Computed values

Q: What does r2SCAN meta-GGA give for MnP-type NiSi (space group Pnma) (ε_[001] = +1.2%, uniaxial)?
A: The density of states within about 0.2 eV of the Fermi level is 0.276 states/eV per atom, the energy relative to the unstrained cell is 0.596 meV/atom and the uniaxial stress, positive in tension is 1.334 GPa.

Q: What does TPSS give for AuAgAl (space group R3m)?
A: The density of states within about 0.2 eV of the Fermi level is 0.249 states/eV per atom and the mean Fermi velocity is 10.58 10⁵ m/s.

Q: What does AM05 give for Cu₂FCl (space group P4/mmm) (pressurized to 2 GPa) (remark: doubtful)?
A: The density of states within about 0.2 eV of the Fermi level is 0.039 states/eV per atom.

Q: What does DFT (PBEsol) give for zinc-blende NbN (space group F-43m)?
A: The density of states within about 0.2 eV of the Fermi level is 0.699 states/eV per atom and the mean Fermi velocity is 3.663 10⁵ m/s.

Task: estimate the revPBE result for Hg3SSeTe (space group Imm2) (on the lattice of Pb3SSeTe) (remark: doubtful).
Answer: density of states within about 0.2 eV of the Fermi level 0.147 states/eV per atom

Q: What does SCAN give for TaW₃Ag (space group Cm) (pressurized to 2.5 GPa)?
A: The density of states within about 0.2 eV of the Fermi level is 0.606 states/eV per atom.

Task: estimate the revTPSS result for ScNbSn₄ (space group I422).
Answer: density of states within about 0.2 eV of the Fermi level 0.703 states/eV per atom

Q: What does DFT-LDA give for MnP-type PtGe (ε_biax = +1.6% in the (001) plane)?
A: The density of states within about 0.2 eV of the Fermi level is 0.249 states/eV per atom.